## double perovskite MgLa2GeO6, W replacing La (W_La), site fraction 1/6
HSE06 results
calculated occupied-unoccupied gap: 2.876 eV
cell spin magnetic moment: 3 Bohr magnetons
maximum site-projected spin moment: 2.275 Bohr magnetons

## Ba3NiO4 (R-3c)
BLYP results
calculated occupied-unoccupied gap: 0.609 eV

## Ru4Al7Sb (P1, #1), middle dopant pair
LDA results
calculated occupied-unoccupied gap: 0.000 eV

## Ga4Al2AsSb5 (P3m1, #156), Sn replacing Sb (Sn_Sb) (site 3 of 5), site fraction 1/20
r2SCAN results
remark: doubtful: the moment doesn't fit the electron count, so bands are partly filled on this k-mesh
calculated occupied-unoccupied gap: 0.000 eV

## Hf3Au2Al (Fd-3m, #227), Ag replacing Au (Ag_Au), site fraction 1/8
r2SCAN+D3(BJ) results
calculated occupied-unoccupied gap: 0.000 eV

## Si13C (Imm2, #44), P replacing Si (P_Si) (site 3 of 7), 7.69% P-doped
GFN1-xTB (tight binding) results
calculated occupied-unoccupied gap: 0.000 eV

## chalcopyrite CdGeAs2, Ru replacing Ge (Ru_Ge), 25% Ru-doped
r2SCAN results
calculated occupied-unoccupied gap: 0.107 eV

## ordered Cd0.125Zn0.875S0.875Se0.125 (P3m1, #156), Sb replacing Se (Sb_Se), site fraction 1/4
SOGGA results
remark: doubtful: the moment doesn't fit the electron count, so bands are partly filled on this k-mesh
calculated occupied-unoccupied gap: 0.000 eV

## Li4ZnN2 (R-3m), neutral Li-on-Zn antisite, 28-atom cell
DD-PBE0 results
calculated occupied-unoccupied gap: 0.000 eV

## BaFeS2O8 (P-3, #147), neutral S vacancy (V_S), 36 atoms/cell
PBEsol results
calculated occupied-unoccupied gap: 0.105 eV

## In6AlP6Sb (R3m)
mBEEF results
calculated occupied-unoccupied gap: 0.000 eV

## Nb4AsP3 (Pc), neutral P-on-As antisite, 32-atom cell
HSEsol+SOC results
remark: doubtful
calculated occupied-unoccupied gap: 0.315 eV

## In6AlN7 (R3m, #160), Ge replacing N (Ge_N) (site 5 of 7), 3.57% Ge-doped
HSE06 results
remark: doubtful: the moment doesn't fit the electron count, so bands are partly filled on this k-mesh
calculated occupied-unoccupied gap: 0.000 eV
cell spin magnetic moment: 1.247 Bohr magnetons
maximum site-projected spin moment: 0.338 Bohr magnetons

## zinc-blende InAs (F-43m), Nb substituting for In, 25% Nb
r2SCAN+SOC results
calculated occupied-unoccupied gap: 0.000 eV

## As2O3 (C2, #5), Ge replacing As (Ge_As), site fraction 1/12
HISS results
calculated occupied-unoccupied gap: 2.499 eV
cell spin magnetic moment: 1 Bohr magnetons
maximum site-projected spin moment: 0.158 Bohr magnetons

## MgAl2O4 (Cmcm, #63), C replacing O (C_O) (next to 3 Al), 6.25% C-doped
DD-RSH-CAM results
calculated occupied-unoccupied gap: 3.872 eV
cell spin magnetic moment: 2 Bohr magnetons
maximum site-projected spin moment: 1.083 Bohr magnetons

## LaBr2, Cl replacing Br (Cl_Br) in a sheet, site fraction 1/24
PBEsol results
calculated occupied-unoccupied gap: 0.000 eV

## zinc-blende GaAs, Sb replacing Ga (Sb_Ga), 12.5% Sb-doped
PBE0 results
calculated occupied-unoccupied gap: 0.000 eV

## In3NP2 (Cm, #8), As replacing N (As_N) (site 2 of 2), site fraction 1/6
r2SCAN+D3(BJ)-ATM results
calculated occupied-unoccupied gap: 0.000 eV

## ordered Zr0.75Ti0.25Se2 (R-3m, #166), vanadium replacing Zr, site fraction 1/6
r2SCAN results
remark: doubtful: the moment doesn't fit the electron count, so bands are partly filled on this k-mesh
calculated occupied-unoccupied gap: 0.000 eV

## AgZn2GaSe4 (Pm, #6), S replacing Se (S_Se) (next to 1 Ga and 3 Zn), site fraction 1/16
PBEsol results
calculated occupied-unoccupied gap: 0.000 eV

## In2Ga2PAs3 (Fmm2), neutral As-on-P antisite, 32-atom cell
PBEsol results
calculated occupied-unoccupied gap: 0.037 eV

## ordered In0.75Al0.25P0.75Sb0.25 (Pm, #6), As replacing Sb (As_Sb), site fraction 1/4
LDA results
calculated occupied-unoccupied gap: 0.000 eV

## Mg3Ga2Si3N8 (P-4, #81), neutral Mg vacancy (V_Mg) (site 2 of 2), 32 atoms/cell
B3PW91 results
calculated occupied-unoccupied gap: 1.796 eV
cell spin magnetic moment: 2 Bohr magnetons
maximum site-projected spin moment: 0.342 Bohr magnetons